| Compound | Symmetry | Functional | Average Nb-site bond length (4 nearest neighbors) [Å] |
|---|---|---|---|
| Rb$_{4}$NbO$_{4}$ | C2/m | DFT (r2SCAN) | 1.945 |